DFT results

formula, case, theory, remark, result
clean W(110), "ordered monolayer of the thiol C11H24OS (R-SH → RS* + ½ H2, R = 11-hydroxyundecyl), Γ = 4.72 molecules nm⁻², 1/cell", rev-vdW-DF2, not checked against measurements, "reaction energy per molecule (from the uncoated surface and the gas, negative if favourable) -3.32 eV; reaction energy per area (from the uncoated surface and the gas, negative if favourable) -15.7 eV/nm²; work function of the uncoated surface 5.07 eV"
α-cristobalite SiO2(101) at a single-silanol coverage of 4.9 groups/nm², "etch step (*O)3Si(SH) + HF(g) + H2O(g) → (*O)2SiF(SH) + *OH + H2O(g) (HF breaking the Si-O back bond, with H2O as the proton's relay), periodic slab with a lateral area of 1.63 nm²", r2SCAN+rVV10, this method missed its lab check on barriers, activation barrier (from the adsorbed state) 1.47 eV; transition-state energy (relative to the separated reactants) 0.06 eV; reverse barrier (from the adsorbed products) 0.21 eV
the aqueous cleavage of the Si-N bond of Si(NH2)2-NH in the ring Si(NH2)2NH(SiH2NH) (a cluster model of silicon nitride) by F⁻, "3 further explicit waters, etchant at 1 mol/L, associative path", r2SCAN-D4/SMD//B3LYP-D4, "this method missed its lab check; in ωB97M-V/SMD it lies below a neighboring minimum, so is no barrier from that side", "Gibbs energy of the third transition state relative to the separated reactants (Si-N breaks and H transfer, 25 °C) 6.0 kJ/mol"
an isolated pair of neutral Be and Se atoms, "lowest electronic state found, head-on collision, by centre-of-mass energy", scalar-relativistic LDA, not checked against measurements, distance of closest approach (at 1 eV) 1.388 Å; distance of closest approach (at 3 eV) 1.329 Å; distance of closest approach (at 10 eV) 1.191 Å; distance of closest approach (at 30 eV) 0.982 Å; distance of closest approach (at 100 eV) 0.711 Å; distance of closest approach (at 300 eV) 0.509 Å
CHNH adsorbed on Al/Rh-terminated RhAl(110), -, rev-vdW-DF2, this method missed its lab check, "formation energy (against CH4(g), NH3(g) and H2(g)) 1.26 eV"
aqueous cleavage of the Si-Si bond of Si(OSiH3)(SiH3)(OH)-SiH3 (a cluster model of silicon with oxygen) by HF2⁻, "microsolvated by 3 extra waters, 1 mol/L etchant, associative route", LC-ωPBE-D3(BJ)/SMD//B3LYP-D4, this method missed its lab check; the change with temperature is unreliable, "log10 of the Eyring rate per bond in s⁻¹ (80 °C, 1 mol/L of etchant) 0.7"
the gas-phase ion-pair formation e⁻ + TaF4(OiPr) → TaF3(OiPr)⁺ + F⁻ + e⁻, -, r2SCAN-D4//ωB97X-D3(BJ), not checked against measurements, thermochemical threshold energy at 0 K 9.17 eV
amorphous oxide with a metal composition of In:Ga:Zn = 4:1:1, "O atom (neighbours Ga at 1.82 Å (which has 4 O), Ga at 1.87 Å (4 O), Zn at 2.05 Å (4 O); 3.23 Å from the defect) at an O vacancy holding one H (charge +1; as H on metal; the missing O was bonded to 1 In and 2 Ga; nearest metals Ga at 1.8 Å, In at 2.3 Å, Ga at 2.7 Å, In at 3.6 Å and In at 3.6 Å)", r2SCAN, "not checked against measurements; a learned potential made the glass; without the cell's charged background, about 0.2 eV higher per unit of positive charge; with the core hole its sign may differ", initial-state O 1s binding-energy shift (relative to its element's mean in the defect-free film) 0.47 eV; initial-state O 1s binding-energy shift (relative to the same atom without the defect) 0.20 eV
S substituting Si at the Σ3 (112)[1-10] symmetric tilt GB in Fm3̄m fluorite CoSi2, 1.04 nm² per solute atom, r2SCAN, not checked against measurements, segregation energy from a substitutional site in bulk CoSi2 (negative if bound) (most stable site) -0.22 eV
"aqueous conversion of [VO(OH)(H2O)4]⁺ (distorted octahedral, doublet) to [VO(OH)(H2O)3]⁺ (trigonal bipyramidal, doublet)", mass-balanced with liquid-phase water, r2SCAN-D4/SMD//B3LYP-D4 with no outer waters, not checked against measurements, standard Gibbs energy change at 25 °C 0.8 kJ/mol
fluorine-passivated α-Al2O3(0001) with 10.2 fluorine atoms per nm², "reaction Al(CO)* + CO(g) → Al(CO)2* at a top Al atom (originally bonded to 3 F and 3 O), reconstructed surface, 1.37 nm² cell", HSE06-D3(BJ)//r2SCAN+rVV10, "not checked against measurements; a state may be metastable; the starting site has a lower form; the surface has many rebuilt forms, and lower ones may exist", reaction energy of the ligand's uptake 0.02 eV
H2* → 2 H* on Br-precovered Mo(110) (3.6 Br/nm²), simulation cell of 1.12 nm² in the surface plane, optB88-vdW//rev-vdW-DF2, the same calculation in rev-vdW-DF2 missed its lab check on clean surfaces' barriers, "activation barrier from the adsorbed reactant 0.11 eV; reverse activation barrier from the separately adsorbed products 1.05 eV; energy of the transition state relative to the gas-phase reactant -0.22 eV; energy of the transition state less that on the clean surface, both relative to the gas 0.05 eV"
coherent rutile TiO2/SnO2 multilayer with periodic (100) stacking, "layers alternately 2 and 2 cation planes thick, stress-free, space group Pc, axes in the ideal rutile setting", r2SCAN+rVV10, "this method missed its lab check; the cell is polar, so this may be a frozen ferroelectric's response; undoped rutile TiO2 comes out much too soft", soft-mode frequency along a 228 cm-1; soft-mode frequency along b 215 cm-1; soft-mode frequency along c 111 cm-1; soft-mode share of the ionic permittivity along a 0.15; soft-mode share of the ionic permittivity along b 0.16; soft-mode share of the ionic permittivity along c 0.42
amorphous Si3N4 surface with 4.3 F/nm² and 4.3 NH/nm², "etch step (*N)SiF3 + H(g) → *N• + SiHF3(g) (H• breaking the last Si-N back bond, from the Si side; once the site has reacted with 2 HF), at a site with one Si that starts bonded to F at 1.57, F at 1.58, F at 1.58 and N at 1.67 Å, whose 1.67 Å bond breaks, 1.16 nm² cell", r2SCAN+rVV10, "not checked against measurements; one patch of a glass that a learned potential made; one site of one small amorphous model; the surface is metastable, as it has a lower form", adsorption energy before reaction (negative if bound) -0.03 eV
"m-HfO2 (-101) slab in vacuum (P21/c, 8 cation layers)", "uncapped, biaxial strain: +3%", one-shot HSE06 on r2SCAN+rVV10 orbitals and geometries, this method missed its lab check; the k-mesh can miss a band edge, "ionisation energy (from the bulk band edge, mean of both faces) 7.30 eV"
Ni interstitial within a freestanding 1T-PtSe2 monolayer, -, r2SCAN+rVV10, such values missed their lab check, transition level above valence band (0/-1) 1.27 eV; transition level below conduction band (0/-1) 0.30 eV; transition level relative to the vacuum level (0/-1) -4.68 eV
"BF3 on the 2×1 Si(100) surface, each dimer half OH- and half H-terminated, with the OH ends all on one side of the row", molecularly adsorbed at 0.85 per nm², HSE06-D3//r2SCAN+rVV10, not checked against measurements, adsorption energy (negative if bound) -0.85 eV
COOH* dissociation to CO* + OH* on RuAl(100)-Al, -, harmonic transition-state theory on RPBE//rev-vdW-DF2, -, "log10 of the forward rate constant in s⁻¹ (200 °C) 4.2; log10 of the forward rate constant in s⁻¹ (300 °C) 5.7; log10 of the forward rate constant in s⁻¹ (400 °C) 6.7; log10 of the backward rate constant in s⁻¹ (300 °C, per site at unit coverages) 0.7"
H impurity at the hcp Ru (11-21)[1-100] symmetric tilt GB, solute coverage of 1.19 nm⁻², RPBE, the same calculation in r2SCAN missed its lab check; the solute's site lies off the boundary plane, segregation energy from its most stable site in bulk Ru (negative if bound) (most stable site) 0.01 eV
"Al-substituted 4H-SiC (P63mc, 6.25% of C atoms replaced, dopant density 3.0×10²¹ cm⁻³)", "periodic array of neutral dopants, site beside 4 Si (hexagonal), at the undoped r2SCAN lattice, site symmetry 3m", r2SCAN, "not checked against measurements; another form is close in energy, and other methods may prefer it", mean nearest-neighbor distance of Al 2.171 Å; shortest nearest-neighbor distance of Al 2.166 Å; longest nearest-neighbor distance of Al 2.173 Å; displacement of Al from the lattice site 0.09 Å; mean nearest-neighbor distance of the replaced atom in the undoped host 1.886 Å; mean linear lattice strain if the cell were freed 1.874 %
bare Co(0001), "surface Co atom (bonded to H and 9 Co, and to Si of the adsorbate; 0.1 Å above the adsorbate-free surface's top heavy atom; one of 3 alike) beside reacted SiH4 (split into SiH3 (on Co) and H (on Co)), coverage 1.19 per nm²", PBEsol ΔSCF on r2SCAN+rVV10 geometries, "its lab check passed, but had no case like this; its calibration, in a metal, may not carry over; other products may be lower; about the mean of a spin-split line", "core-level Co 2p3/2 binding energy (from the Fermi level, calibrated to one measured line) 778.35 eV"
CH3C(C)OH(a) → CH2C(C)OH(a) + H(a) on the Ir(211) facet, -, optB88-vdW//rev-vdW-DF2, the same calculation in rev-vdW-DF2 missed its lab check, activation barrier from the adsorbed reactant 0.80 eV
the gas-phase dissociation BCl3(OH2) → BCl2(OH2) + Cl, -, B2GP-PLYP-D3(BJ)//ωB97X-D3(BJ), not checked against measurements, bond dissociation energy at 0 K 4.90 eV
Σ59 (7-13)[11-2] symmetric tilt grain boundary in rock-salt MgO, -, HSE06, "from thin grains and few k-points, so it can be tenths of an eV off; the two grains' band edges are offset, which narrows the gap", calculated band gap 4.87 eV; highest occupied level relative to the bulk valence band maximum 0.05 eV; lowest empty level relative to the bulk conduction band minimum -1.43 eV